| compound | space group | case | theory | remark | result |
|---|---|---|---|---|---|
| Ti-doped polar orthorhombic Hf0.5Zr0.5O2 (Pca2₁) with Ti on 6.25% of cation sites | - | single-domain (001) epitaxial film at +2% in-plane biaxial strain, single Hf15Zr15Ti2O64 SQS, 1 ∥ long axis, 3 ∥ polarization defined relative to the fluorite phase | LDA | not checked against measurements | clamped-film piezoelectric coefficient d33,f along the film normal -7.30 pm/V |
| La-Au-Al compound LaAuAl | Pnma | structure optimized with r2SCAN, axes chosen so that a > c > b | r²SCAN | - | areal ballistic conductance for transport normal to the (001) plane 0.365 ×10¹⁵ S/m²; areal ballistic conductance for transport normal to the (100) plane 0.426 ×10¹⁵ S/m²; areal ballistic conductance for transport normal to the (010) plane 0.433 ×10¹⁵ S/m²; areal ballistic conductance for transport normal to the (110) plane 0.428 ×10¹⁵ S/m²; areal ballistic conductance for transport normal to the (101) plane 0.413 ×10¹⁵ S/m²; areal ballistic conductance for transport normal to the (011) plane 0.412 ×10¹⁵ S/m² |
| β-Si3N4 | P63/m | Tc on Si's site, in its lowest form at each charge | r²SCAN | not checked against measurements | lowest diagonal component of the elastic dipole tensor in its principal axes, for charge state -1 and a Fermi level at the valence band edge (positive if it swells the crystal) 6.1 eV; median eigenvalue of P_ij for q = -1 and E_F = E_v (positive = lattice expansion) 16.8 eV; highest elastic dipole principal value for the defect with charge -1, Fermi level at the top of the valence band (expansion positive) 18.3 eV |
| adsorbed CoH(PF3)3 on Si-terminated CoSi2(111) | - | - | RPBE//rev-vdW-DF2 | the same calculation in rev-vdW-DF2 missed its lab check | formation energy taking Co(s), HF(g), PH3(g) and H2(g) as the reference states -4.16 eV |
| gas-phase dissociation MoO2(Me-amd)2 → MoO(Me-amd)2 + O | - | Me-amd: N,N'-dimethylacetamidinato | r²SCAN-D4//ωB97X-D3(BJ) | not checked against measurements | BDE(0 K) 5.53 eV |
| the reaction HI* → H* + I* on Cu(111) | - | - | harmonic transition-state theory on rev-vdW-DF2 | this method missed its lab check on barriers; the path may rise further; only an estimate, as no saddle converged | log10 of the forward rate constant in s⁻¹ at 200 °C 12.3; log10 of the forward rate constant in s⁻¹ at 300 °C 12.3; log10 of the forward rate constant in s⁻¹ at 400 °C 12.3; log10 of the backward rate constant in site⁻¹ s⁻¹ at 300 °C and unit coverages -0.1; log10 of the reaction probability per gas-surface collision at 300 °C 0.0 |
| non-crystalline In-Zn oxide of metal composition In:Zn = 1:3 | - | O atom (bonded to 1 In and 3 Zn; 2.77 Å from the defect) at interstitial H (charge -1; as a hydroxyl; nearest metals Zn at 2.3 Å, Zn at 2.4 Å, In at 2.7 Å, Zn at 2.7 Å and Zn at 2.8 Å) | HSE06 on r²SCAN geometries | such values missed their lab check; a learned potential made the glass; it may ionize in a larger cell; metals trap two of the electrons, and in HSE06 such forms are almost never as stable as charge +1 | ¹⁷O quadrupole coupling constant (C_Q) 3.24 MHz |
| gas-phase dissociation Rh(acac)(CO)⁻ → Rh(acac)⁻ + CO | - | acac: acetylacetonato | ωB97M-V//ωB97X-D3(BJ) | not checked against measurements; a ground state's spin is unsure; spin-contaminated | energy change on dissociation at 0 K 2.91 eV |
| amorphous InGaZnO4 of low density (5.53 g/cm³) | - | Zn atom (bonded to 4 O; 3.24 Å from the defect) at an O vacancy holding one H (charge +1; as H on metal; the missing O was bonded to 1 In, 1 Ga and 1 Zn; nearest metals Zn at 1.9 Å, In at 2.1 Å, Ga at 2.7 Å, Zn at 3.4 Å and Zn at 3.4 Å) | r²SCAN | such values missed their lab check; a learned potential made the glass; includes a lasting rearrangement of the glass | ⁶⁷Zn quadrupole coupling constant (C_Q) 9.0 MHz; asymmetry η_Q of the quadrupole coupling tensor 0.55 |
| gaseous GaMe2(OiPr) | - | name: isopropoxodimethylgallium | ωB97M-V//ωB97X-D3(BJ) | - | fraction of the excess-electron orbital not spanned by the occupied free-atom shells at the anion equilibrium geometry 12 %; √⟨r²⟩ of the excess-electron orbital at the anion's equilibrium structure 2.3 Å |
| β-gallia | - | Si_{Ga}–O_{i} center, charge state -1, at the Ga site coordinated by 4 O at 1.84–1.87 Å | r²SCAN | such values missed their lab check | initial-state O 1s core-level binding energy shift relative to the pristine crystal for an atom 0.8 Å from the defect center -2.17 eV; initial-state O 1s core-level binding energy shift relative to the pristine crystal for an atom 1.8 Å from the defect center -0.81 eV; initial-state O 1s core-level binding-energy shift relative to the perfect crystal (single atom 1.9 Å from the defect center, lower value of the 2 inequivalent sites at that distance) -0.57 eV; initial-state ΔE_B(O 1s) w.r.t. perfect crystal (one atom at r = 1.9 Å from defect center, higher-valued of 2 site types at this r) -0.40 eV; initial-state O 1s core-level binding energy shift relative to the pristine crystal for an atom 2.6 Å from the defect center -0.24 eV; initial-state O 1s core-level binding energy shift relative to the pristine crystal for an atom 2.9 Å from the defect center -1.13 eV |
| H-transfer step from adsorbed RuH(PF2)(PF3) to the Ru(0001) surface, RuH(PF2)(PF3)* → Ru(PF2)(PF3)* + H* | - | - | harmonic transition-state theory on rev-vdW-DF2 | this method missed its lab check on barriers | log10 of the forward rate constant in s⁻¹ at 200 °C 11.4; log10 of the forward rate constant in s⁻¹ at 300 °C 11.7; log10 of the forward rate constant in s⁻¹ at 400 °C 12.0; log10 of the backward rate constant in site⁻¹ s⁻¹ at 300 °C and unit coverages 10.2 |